Calculated properties

| compound | symmetry | system | functional | remark | result |
|---|---|---|---|---|---|
| AsS2Sb2 | No. 12 | substitutional phosphorus on the sulfur site (P(S)), 4i site at (0.2, 0, 0.74) | HSE | - | acceptor level (0/−) above Ev 0.00 eV; acceptor level (0/−) below Ec 0.64 eV |
| MgO | Fm-3m | interstitial Pd | HSE | - | triple donor level (3+/2+) above Ev 0.20 eV; triple donor level (3+/2+) below Ec 6.34 eV; double donor level (2+/+) above Ev 2.05 eV; double donor level (2+/+) below Ec 4.50 eV; donor level (+/0) above Ev 2.95 eV; donor level (+/0) below Ec 3.59 eV |
| orthorhombic lanthanum scandate | No. 62 | substitutional nitrogen on the oxygen site (N(O)), 8d site (0.2, 0.55, 0.7) | HSE | - | triple donor level (3+/2+) above Ev 1.12 eV; triple donor level (3+/2+) below Ec 4.73 eV; acceptor level (0/−) above Ev 2.12 eV; acceptor level (0/−) below Ec 3.72 eV |
| Li2Se4SnZn | No. 7 | vacant selenium site (Va(Se)), at (0.87, 0.35, 0.75), Wyckoff 2a | DD-RSH-CAM | further charges may be stable | double donor level (2+/+) above Ev 1.17 eV; double donor level (2+/+) below Ec 2.08 eV; donor level (+/0) above Ev 1.30 eV; donor level (+/0) below Ec 1.95 eV |
| MgGeSb2 | I-42d | C on Sb's site | r2SCAN+rVV10 with HSE06 band edges | - | acceptor level (0/−) above Ev 0.02 eV; acceptor level (0/−) below Ec 0.98 eV |
| BaP10Si7 | No. 1 | vacant phosphorus site (Va(P)), at (0.54, 0.17, 0.91), Wyckoff 1a | DD-RSH-CAM | - | donor level (+/0) above Ev 0.76 eV; donor level (+/0) below Ec 0.62 eV; acceptor level (0/−) above Ev 1.10 eV; acceptor level (0/−) below Ec 0.29 eV |
| luzonite-type Ga3InN4 | - | substitutional tin on the indium site (Sn(In)) | r2SCAN with HSE06 band edges | further charges may be stable | donor level (+/0) above Ev 2.13 eV; donor level (+/0) below Ec 0.02 eV |
| GeO6SrTe | No. 149 | germanium antisite on the tellurium site (Ge(Te)) | DD-RSH-CAM | - | double acceptor level (−/2−) above Ev 4.06 eV; double acceptor level (−/2−) below Ec 3.12 eV |